First-principles data

Task: estimate the r2SCAN+SOC result for HfZrCGe (P-6m2, hexagonal).
Answer: formation energy from the elements -0.93 eV atom⁻¹

Q: What does MACE-MPA-0 (machine-learned potential) give for CuMgZnAlTe4 (I-4, tetragonal)?
A: The formation energy from the elements is -0.52 eV atom⁻¹.

Task: estimate the DFT (r2SCAN) result for Ga7As5Sb2 (I-4m2).
Answer: formation energy from the elements -0.36 eV atom⁻¹

Task: estimate the DFT (r2SCAN) result for IrB4 (R-3m, rhombohedral).
Answer: formation energy from the elements 0.07 eV atom⁻¹

Q: What does rev-vdW-DF2 give for GaAl3N3P (Amm2, orthorhombic) (remark: doubtful: it includes the strain energy of another functional's geometry)?
A: The formation energy from the elements is -0.90 eV atom⁻¹.

Q: What does DFT (r2SCAN) give for BaMg2Sb2 (I4/mmm, tetragonal)?
A: The formation energy from the elements is -0.92 eV atom⁻¹.

Q: What does hybrid DFT (HSE06) give for Zr2AlC MAX phase (P63/mmc, hexagonal)?
A: The formation energy from the elements is -0.80 eV atom⁻¹.

Task: estimate the hybrid DFT (HSE06) result for Zn3GaAlS6 (R3m, rhombohedral).
Answer: formation energy from the elements -0.89 eV atom⁻¹

Q: What does DFT (PBEsol) give for Pb5SSe2Te2 (R-3m, rhombohedral)?
A: The formation energy from the elements is -0.47 eV atom⁻¹.

Task: estimate the DFT (r2SCAN) result for Ca3Zn5S5Se3 (P3m1, trigonal).
Answer: formation energy from the elements -1.30 eV atom⁻¹

Task: estimate the DFT (r2SCAN) result for TiRhCu2 (I4/mmm, tetragonal).
Answer: formation energy from the elements -0.42 eV atom⁻¹

Task: estimate the DFT (LDA) result for Na2InGaH4 (Amm2, orthorhombic).
Answer: formation energy from the elements -0.15 eV atom⁻¹

Q: What does DFT (r2SCAN) give for BaYTe2F (P4/mmm, tetragonal)?
A: The formation energy from the elements is -2.56 eV atom⁻¹.

Task: estimate the BEEF-vdW result for CaCu2As2 (P-3m1, trigonal).
Answer: formation energy from the elements -0.39 eV atom⁻¹

Q: What does optB86b-vdW give for Ti2GaC (R-3m, rhombohedral)?
A: The formation energy from the elements is -0.81 eV atom⁻¹.

Q: What does DFT (PBEsol) give for TiPt2Ga (P63/mmc)?
A: The formation energy from the elements is -0.83 eV atom⁻¹.

Task: estimate the PET-OMAD-S (machine-learned potential) result for InGa6As7 (R3m).
Answer: formation energy from the elements -0.28 eV atom⁻¹

Task: estimate the DFT (LDA) result for PbCdS2 (C2/m) (remark: doubtful: it includes the strain energy of another functional's geometry).
Answer: formation energy from the elements -0.59 eV atom⁻¹

Q: What does DFT (LDA) give for Sr2CuGa3 (P-6m2, hexagonal) (remark: doubtful: it relaxed to a cell whose proportions differ from the given one's by over 8%)?
A: The formation energy from the elements is -0.39 eV atom⁻¹.

Q: What does DFT (r2SCAN) give for GeCu3 (P63/mmc)?
A: The formation energy from the elements is 0.02 eV atom⁻¹.

Q: What does DFT (LDA) give for VGaRu2 (P4/mmm)?
A: The formation energy from the elements is -0.37 eV atom⁻¹.

Q: What does DFT (r2SCAN) give for RbK4F5 (C2/m, monoclinic)?
A: The formation energy from the elements is -2.91 eV atom⁻¹.

Task: estimate the DFT (r2SCAN) result for AlPbP (P3m1, trigonal).
Answer: formation energy from the elements -0.27 eV atom⁻¹

Task: estimate the DFT (r2SCAN) result for Sn2HfSiO8 (Cmmm, orthorhombic).
Answer: formation energy from the elements -2.50 eV atom⁻¹

Q: What does DFT (r2SCAN) give for Al3InS6 (Cm, monoclinic)?
A: The formation energy from the elements is -1.12 eV atom⁻¹.

Task: estimate the DFT (PBEsol) result for Sn5Ge2Si3 (Imm2, orthorhombic).
Answer: formation energy from the elements 0.12 eV atom⁻¹

Task: estimate the DFT (PBEsol) result for Sr2CuPdCl8 (Fmmm, orthorhombic) (remark: not the ground state).
Answer: formation energy from the elements -1.52 eV atom⁻¹

Q: What does DFT (r2SCAN) give for HfMoN2 (Pmmn, orthorhombic)?
A: The formation energy from the elements is -1.08 eV atom⁻¹.

Task: estimate the hybrid DFT (HSE06) result for In2SeBrCl3 (Fmm2).
Answer: formation energy from the elements -0.55 eV atom⁻¹

Q: What does DFT (PBEsol) give for RbSbCl3F (P1)?
A: The formation energy from the elements is -1.61 eV atom⁻¹.

Q: What does r2SCAN+D3(BJ)-ATM give for InGaN2 (P2/m, monoclinic) (remark: doubtful: it includes the strain energy of another functional's geometry)?
A: The formation energy from the elements is -0.03 eV atom⁻¹.

Task: estimate the vdW-DF-C09 result for SrCaIr4Ge4 (Cmmm, orthorhombic).
Answer: formation energy from the elements -0.63 eV atom⁻¹